First-principles data

Calculations on LiMgAlF6 (lithium magnesium aluminum fluoride) (P312) with r²SCANh yield an enthalpy of formation of -3.8 eV/atom.

With r²SCAN, we obtain for L12 Mn3Sb (Pm-3m) a bulk modulus B_0 of 71 GPa.

Calculations on Ca2ScIr2 intermetallic (Immm) with r²SCAN yield a theoretical band gap of 0.0 eV.

Calculations on NaTbO2 (sodium terbium oxide) (C2) with r²SCAN yield a ΔE vs. competing phases of 15 meV per atom.